DFT results

Within RPBE on rescaled r2SCAN geometries, Ar trapped at a vacancy of Pt in PtAl2 (Fm-3m) (remark: not checked against measurements; the lowest interstitial has a host atom off its site, which may take a high barrier to reach; in the undisturbed crystal it would dissolve less, bind to vacancies much more strongly and perhaps move faster) is found to have a log10 of the vacancy concentration per host atom required to trap 50% of the Ar at 100 °C of -26.5, a log10 of the vacancy concentration per host atom required to trap 50% of the Ar at 400 °C of -14.6 and a log10 of the vacancy concentration per host atom required to trap 50% of the Ar at 800 °C of -9.1.

Within PBEsol on rescaled r2SCAN geometries, Ar bound to a monovacancy in Ru (ruthenium) (P6_3/mmc, hexagonal) (remark: not checked against measurements; the small cell strains the interstitial, raising its energy) is found to have a log10 of the vacancy concentration per host atom required to trap 50% of the Ar at 100 °C of -111.8, a log10 of the vacancy concentration per host atom required to trap 50% of the Ar at 400 °C of -62.4 and a log10 of the vacancy concentration per host atom required to trap 50% of the Ar at 800 °C of -39.6.